Simulation summary

1. SnAu2BaS4 [I222], (010)-oriented surface, 7.7 Å thick layer: PBEsol ionization energy 6.01 eV
2. Sn3PtRh2La3 [P-62m]: HSE06 calculated band gap 0.00 eV